DFT results

compound  functional  remark  result
La0.5Bi0.5ScO3/KTaO3 on La0.5Bi0.5ScO3(001)  a dielectric-dependent hybrid + SOC  this method failed a lab check: barrier for electrons  electron barrier from La0.5Bi0.5ScO3 into KTaO3 -0.986 eV
In0.5Al0.5As0.4375P0.5625/In0.3125Ga0.6875As0.875P0.125 on InP(001)  HSE06 + SOC  -  electron barrier from In0.5Al0.5As0.4375P0.5625 into In0.3125Ga0.6875As0.875P0.125 -0.676 eV; hole barrier from In0.5Al0.5As0.4375P0.5625 into In0.3125Ga0.6875As0.875P0.125 -0.455 eV; theoretical band gap E_g of In0.5Al0.5As0.4375P0.5625 1.802 eV; theoretical band gap E_g of In0.3125Ga0.6875As0.875P0.125 0.672 eV
junction between Ga0.125In0.875As and Al0.25In0.75As on a (001) InP substrate  HSE06 + SOC  -  electron barrier from Ga0.125In0.875As into Al0.25In0.75As 0.340 eV; hole barrier from Ga0.125In0.875As into Al0.25In0.75As 0.169 eV; theoretical band gap E_g of Ga0.125In0.875As 0.369 eV; theoretical band gap E_g of Al0.25In0.75As 0.878 eV
junction between ZnTe0.5S0.5 and Zn0.4375Hg0.5625S on a (001) ZnSe substrate  HSE06 + SOC  -  electron barrier from ZnTe0.5S0.5 into Zn0.4375Hg0.5625S -1.496 eV; hole barrier from ZnTe0.5S0.5 into Zn0.4375Hg0.5625S 0.747 eV; theoretical band gap E_g of ZnTe0.5S0.5 2.149 eV; theoretical band gap E_g of Zn0.4375Hg0.5625S 1.400 eV
GaAs/In0.25Ga0.75P on GaAs(001)  HSE06 + SOC  -  electron barrier from GaAs into In0.25Ga0.75P 0.247 eV; hole barrier from GaAs into In0.25Ga0.75P 0.367 eV; theoretical band gap E_g of GaAs 1.304 eV; theoretical band gap E_g of In0.25Ga0.75P 1.919 eV
GaAs/In0.125Ga0.875As0.875P0.125 on GaAs(110)  HSE06 + SOC  -  electron barrier from GaAs into In0.125Ga0.875As0.875P0.125 -0.068 eV; hole barrier from GaAs into In0.125Ga0.875As0.875P0.125 -0.005 eV; theoretical band gap E_g of GaAs 1.304 eV; theoretical band gap E_g of In0.125Ga0.875As0.875P0.125 1.231 eV
junction between Al0.25In0.75Sb and Ga0.25In0.75Sb on a (001) InSb substrate  HSE06 + SOC  a layer has next to no gap  electron barrier from Al0.25In0.75Sb into Ga0.25In0.75Sb -0.356 eV; hole barrier from Al0.25In0.75Sb into Ga0.25In0.75Sb -0.117 eV; theoretical band gap E_g of Al0.25In0.75Sb 0.387 eV; theoretical band gap E_g of Ga0.25In0.75Sb -0.086 eV
junction between Mg0.625Hg0.375Se and Zn0.8125Cd0.125Mg0.0625Te on a (001) GaSb substrate  HSE06 + SOC  -  electron barrier from Mg0.625Hg0.375Se into Zn0.8125Cd0.125Mg0.0625Te 1.149 eV; hole barrier from Mg0.625Hg0.375Se into Zn0.8125Cd0.125Mg0.0625Te -0.926 eV; theoretical band gap E_g of Mg0.625Hg0.375Se 1.657 eV; theoretical band gap E_g of Zn0.8125Cd0.125Mg0.0625Te 1.880 eV
LaScO3/La0.5Bi0.5Sc0.25In0.75O3 on La0.5Bi0.5Sc0.25In0.75O3(001)  a dielectric-dependent hybrid + SOC  this method failed a lab check: barrier for electrons  electron barrier from LaScO3 into La0.5Bi0.5Sc0.25In0.75O3 -1.452 eV
junction between Al0.75In0.25As and In0.5625Al0.125Ga0.3125As0.5P0.5 on a (001) AlP0.5625Sb0.4375 substrate  HSE06 + SOC  -  electron barrier from Al0.75In0.25As into In0.5625Al0.125Ga0.3125As0.5P0.5 -0.462 eV; hole barrier from Al0.75In0.25As into In0.5625Al0.125Ga0.3125As0.5P0.5 -0.120 eV; theoretical band gap E_g of Al0.75In0.25As 1.929 eV; theoretical band gap E_g of In0.5625Al0.125Ga0.3125As0.5P0.5 1.347 eV
junction between Ga0.9375Al0.0625N and Al0.8125In0.1875N on a (10−10) GaN substrate  HSE06 + SOC  -  electron barrier from Ga0.9375Al0.0625N into Al0.8125In0.1875N 0.158 eV; theoretical band gap E_g of Ga0.9375Al0.0625N 3.323 eV; theoretical band gap E_g of Al0.8125In0.1875N 3.589 eV
junction between In0.3125Al0.6875As0.9375P0.0625 and InP on a (001) InP substrate  HSE06 + SOC  -  electron barrier from In0.3125Al0.6875As0.9375P0.0625 into InP -0.505 eV; hole barrier from In0.3125Al0.6875As0.9375P0.0625 into InP 0.158 eV; theoretical band gap E_g of In0.3125Al0.6875As0.9375P0.0625 1.731 eV; theoretical band gap E_g of InP 1.384 eV
junction between KNb0.25Ta0.75O3 and LaScO3 on a (001) KNb0.25Ta0.75O3 substrate  a dielectric-dependent hybrid + SOC  this method failed a lab check: barrier for electrons  electron barrier from KNb0.25Ta0.75O3 into LaScO3 2.753 eV
Si0.84375Ge0.15625/Ge on Si(001)  HSE06 + SOC  -  electron barrier from Si0.84375Ge0.15625 into Ge 0.349 eV; hole barrier from Si0.84375Ge0.15625 into Ge -0.895 eV; theoretical band gap E_g of Si0.84375Ge0.15625 1.001 eV; theoretical band gap E_g of Ge 0.455 eV